Ga3AlSeTe5 (Cm)
functional: GAM
theoretical direct band gap: 0.635 eV

In4P3As (P3m1), (11-20) surface, 4.2 Å film
functional: HSE06 hybrid DFT
theoretical direct band gap: 2.654 eV

RbSr2TaO5 (Immm), (010) surface, 12.5 Å film
functional: MS-PBEl
theoretical direct band gap: 2.256 eV

CdZn2Te3 (Cmc2_1)
functional: r2SCAN+SOC
theoretical direct band gap: 1.268 eV

tetragonal BiOBr (P4/nmm)
functional: evGW0@PBEsol
theoretical direct band gap: 3.911 eV
observed: smallest direct gap = 3.0 eV (293 K, optical absorption)

AgZnGaSe3(010) slab (Cm), 10.0 Å thick film
functional: HSE06 hybrid DFT
theoretical direct band gap: 2.328 eV

PbSnTe2(11-20) slab (R-3m), 11.2 Å thick film
functional: HSE06 hybrid DFT
theoretical direct band gap: 0.454 eV

KGaSe2 (C2/c)
functional: HSE06 hybrid DFT
theoretical direct band gap: 3.383 eV

Sr2MgSb2 (Cmc2_1)
functional: HSE06 hybrid DFT
theoretical direct band gap: 1.671 eV

ordered Rb0.8K0.2H(11-20) slab (R-3m), 4.1 Å thick film
functional: HISS
theoretical direct band gap: 3.539 eV

Hf2SeTe3 (Pm), sheet, 2 layers
functional: HISS
remark: doubtful
theoretical direct band gap: 0.481 eV

Ga2GeO5 (Cmcm), (010) surface, 9.8 Å film
functional: HISS
theoretical direct band gap: 5.127 eV

Ba5Bi2O2(110) slab (C2/m), 10.3 Å thick film
functional: MS0
theoretical direct band gap: 0.753 eV

In2SbBi(110) slab (I-42d), 9.4 Å thick film
functional: HLE16
theoretical direct band gap: 0.716 eV

Pb2HgS3 (C2/m), (100) surface, 6.0 Å film
functional: HISS+SOC
theoretical direct band gap: 0.490 eV

TlSe-type TlInTe2 (I4/mcm), (101) surface, 5.4 Å film
functional: HSE06 hybrid DFT
theoretical direct band gap: 1.506 eV